r²SCAN+D4 run on Zn2BeSSe2 (11-20) (space group P3m1), 3.8 Å thin film finished: VBM depth below vacuum = 6.43 eV
PET-OMat-S (machine-learned potential) run on Ga2InSe3 (space group P3m1), neutral vacancy on the In sublattice (VIn) (site 2 of 2), 36-atom supercell, referenced to the pure elements (remark: doubtful: it includes the strain energy of another functional's geometry) finished: formation energy E_f = 1.74 eV
WC run on fcc Au, substitutional Al impurity (AlAu), on 1 of 27 sublattice sites (remark: doubtful) finished: DOS within ~0.4 eV of E_F = 0.256 states/eV per atom
r²SCAN+rVV10 run on ordered Si0.5Ge0.5 (space group P-3m1), P at the Ge position (PGe) (site 2 of 3), on 1 of 24 sublattice sites (remark: doubtful: the moment doesn't fit the electron count, so bands are partly filled on this k-mesh) finished: total magnetization of the cell = 0.750 μB, maximum atom-resolved spin moment = 0.031 μB
PBE run on Cs2AgGaCl6 (space group P-3m1) finished: effective mass of electrons = 0.74 m0
optB86b-vdW run on CaF2-type CoSi2 (111), 9.3 Å thin film finished: theoretical energy gap = 0.00 eV
r2SCAN run on LiNbO3 (space group C2/c), (001) surface, 9.8 Å film finished: VBM depth below vacuum = 6.51 eV
rSCAN run on AlNaSi (space group P4/nmm), neutral antisite Na on the Al sublattice (NaAl), 24-atom supercell, referenced to the pure elements (remark: doubtful: it includes the strain energy of another functional's geometry) finished: formation energy E_f = 1.65 eV